DFT results

Compound	Symmetry	System	Functional	Remark	Result	lab value
tetragonal MoGe$_2$	-	(101) face, 15.5-Å-thick slab	r2SCAN meta-GGA	-	work function φ 4.9 eV	-
WMo$_2$Si$_6$	#21	(001) face, 19.7-Å-thick slab	r2SCAN meta-GGA	-	work function φ 4.1 eV	-
BaSrTi$_2$O$_6$	#99	neutral vacancy on the Ti sublattice (5-fold site), supercell size: 30 atoms	DFT (PBE)	doubtful: the moment doesn't fit the electron count, so bands are partly filled on this k-mesh	net spin magnetisation per cell 3.874 μ_B; largest atomic spin magnetic moment 0.541 μ_B	-
Sn$_3$SeTe$_2$	#164	(10$\bar{1}$0) face, 11.4-Å-thick slab	DFT (PBEsol)	-	surface energy per unit area 0.4 J m-2	-
InAl2As3	P3m1	neutral As vacancy (next to 3 Al and 1 In), 54-atom cell, from the pure elements	PET-OMat-S (machine-learned potential)	-	defect formation energy 3.3 eV	-
ZrN	#194	neutral vacancy on the Zr sublattice, supercell size: 36 atoms	r2SCAN meta-GGA	-	average DOS within approximately ±0.4 eV of the Fermi level 0.263 states/eV per atom	-
HfGeO$_4$	#13	-	DFT (PBEsol)	-	closest atom–atom distance 1.887 angstrom	-
VO2	-	(001) film, about 7 Å thick, with Nb for the outermost V	DFT (PBE)	-	average DOS within approximately ±0.2 eV of the Fermi level 0.496 states/eV per atom; spin polarization P close to the Fermi level 96.92 %; largest atomic spin magnetic moment 0.919 μ_B	-
ZnBi	Pbca	(001) surface, 12.4 Å film	DFT (PBE)	-	surface energy per unit area 0.2 J m-2	-
InBP$_2$	#160	(11$\bar{2}$0) face, 3.6-Å-thick slab	r2SCAN meta-GGA	-	mean distance to the closest neighbouring atom 2.036 angstrom; vertical distance between the film's topmost and bottommost nuclei 2.663 angstrom; closest atom–atom distance 1.863 angstrom	-
ordered AgCl$_{0.5}$Br$_{0.5}$	#74	substitutional Cd on the Ag site (next to 2 Br and 4 Cl), site fraction 1/16	DFT (PBE)	-	a 8.157 angstrom; length of lattice vector b 11.57 angstrom; c 8.150 angstrom; mean distance between the dopant and its 6 nearest neighbours 2.753 angstrom; relative variation of the volume per atom 2.394 %	-
ordered Zr$_{0.5}$Ti$_{0.5}$N	#166	-	r2SCAN meta-GGA	-	atomic volume 11 A^3/atom	-
MoReSn$_2$S$_8$	#156	neutral vacancy on the S sublattice (site 2 of 8), supercell size: 36 atoms, reference: pure elements	PBE+D3(BJ)	-	defect formation energy 1.2 eV	-
CuSnO$_2$	#99	nanosheet, layer count 4	LDA+U	doubtful	work function φ 5.5 eV	-
rock-salt SnTe	#225	(110) face, 9.1-Å-thick slab	HSE06 hybrid DFT	-	electron affinity (EA) 3.8 eV	SnTe (cubic, Fm-3m): electron affinity 4.5 eV (298 K)
LuThAl6	P-6m2	(11-20) surface, 6.3 Å film	r²SCAN+D3(BJ)-ATM	-	theoretical VBM–CBM gap 0.0 eV	-